Computed values

crystal, symmetry, theory, result
monoclinic YMoN3, "P2_1/m, #11", r²SCAN+SOC, magnitude of the valence-band spin splitting 0.00 meV; valence-band linear Rashba/Dresselhaus spin-splitting coefficient 0.00 eV Å; spin splitting of the conduction band 0.00 meV; SOC-induced spin-splitting parameter α (conduction band) 0.00 eV Å
C20H24N2O6S2, P-1, r²SCAN+SOC, magnitude of the valence-band spin splitting 0.00 meV; valence-band linear Rashba/Dresselhaus spin-splitting coefficient 0.00 eV Å; spin splitting of the conduction band 0.00 meV; SOC-induced spin-splitting parameter α (conduction band) 0.00 eV Å
cubic TiRuAl2, "F-43m, #216", r²SCAN+SOC, magnitude of the valence-band spin splitting 0.00 meV; spin splitting of the conduction band 0.00 meV; SOC-induced spin-splitting parameter α (conduction band) 0.11 eV Å
monoclinic Ra2BiTaO6, "C2/m, #12", r²SCAN+SOC, magnitude of the valence-band spin splitting 0.00 meV; valence-band linear Rashba/Dresselhaus spin-splitting coefficient 0.00 eV Å; spin splitting of the conduction band 0.00 meV; SOC-induced spin-splitting parameter α (conduction band) 0.00 eV Å
monoclinic Sr2ZnBiN, "P2_1/m, #11", r²SCAN+SOC, magnitude of the valence-band spin splitting 0.00 meV; valence-band linear Rashba/Dresselhaus spin-splitting coefficient 0.00 eV Å; spin splitting of the conduction band 0.00 meV; SOC-induced spin-splitting parameter α (conduction band) 0.00 eV Å
cubic Cs2LiSbBr6, "Fm-3m, #225", r²SCAN+SOC, magnitude of the valence-band spin splitting 0.00 meV; valence-band linear Rashba/Dresselhaus spin-splitting coefficient 0.00 eV Å; spin splitting of the conduction band 0.00 meV; SOC-induced spin-splitting parameter α (conduction band) 0.00 eV Å
K2PdBr4F2, C2/m, r²SCAN+SOC, magnitude of the valence-band spin splitting 0.00 meV; valence-band linear Rashba/Dresselhaus spin-splitting coefficient 0.00 eV Å; spin splitting of the conduction band 0.00 meV; SOC-induced spin-splitting parameter α (conduction band) 0.00 eV Å
MgSO4, Cmcm, r²SCAN+SOC, magnitude of the valence-band spin splitting 0.00 meV; valence-band linear Rashba/Dresselhaus spin-splitting coefficient 0.00 eV Å; spin splitting of the conduction band 0.00 meV; SOC-induced spin-splitting parameter α (conduction band) 0.00 eV Å
rhombohedral RbK2Ag3P2, "R-3m, #166", r²SCAN+SOC, magnitude of the valence-band spin splitting 0.00 meV; valence-band linear Rashba/Dresselhaus spin-splitting coefficient 0.00 eV Å; spin splitting of the conduction band 0.00 meV; SOC-induced spin-splitting parameter α (conduction band) 0.00 eV Å
monoclinic Sr3MgGe2O8, "C2/c, #15", r²SCAN+SOC, magnitude of the valence-band spin splitting 0.00 meV; valence-band linear Rashba/Dresselhaus spin-splitting coefficient 0.00 eV Å; spin splitting of the conduction band 0.00 meV; SOC-induced spin-splitting parameter α (conduction band) 0.00 eV Å
hexagonal ordered K2.5Li0.5Bi, "P6_3/mmc, #194", r²SCAN+SOC, magnitude of the valence-band spin splitting 0.00 meV; valence-band linear Rashba/Dresselhaus spin-splitting coefficient 0.00 eV Å; spin splitting of the conduction band 0.00 meV; SOC-induced spin-splitting parameter α (conduction band) 0.00 eV Å
monoclinic K3GeSe3, "C2/m, #12", r²SCAN+SOC, magnitude of the valence-band spin splitting 0.00 meV; valence-band linear Rashba/Dresselhaus spin-splitting coefficient 0.00 eV Å; spin splitting of the conduction band 0.00 meV; SOC-induced spin-splitting parameter α (conduction band) 0.00 eV Å
monoclinic IrTeI, "P2_1/m, #11", r²SCAN+SOC, magnitude of the valence-band spin splitting 0.00 meV; valence-band linear Rashba/Dresselhaus spin-splitting coefficient 0.00 eV Å; spin splitting of the conduction band 0.00 meV; SOC-induced spin-splitting parameter α (conduction band) 0.00 eV Å
rhombohedral MgAl10O16, "R3m, #160", r²SCAN+SOC, magnitude of the valence-band spin splitting 0.00 meV; spin splitting of the conduction band 0.00 meV
rhombohedral KYTeS, "R3m, #160", r²SCAN+SOC, magnitude of the valence-band spin splitting 0.00 meV; spin splitting of the conduction band 0.00 meV; SOC-induced spin-splitting parameter α (conduction band) 0.08 eV Å
monoclinic BiInGeO5, "C2/c, #15", r²SCAN+SOC, magnitude of the valence-band spin splitting 0.00 meV; valence-band linear Rashba/Dresselhaus spin-splitting coefficient 0.00 eV Å; spin splitting of the conduction band 0.00 meV; SOC-induced spin-splitting parameter α (conduction band) 0.00 eV Å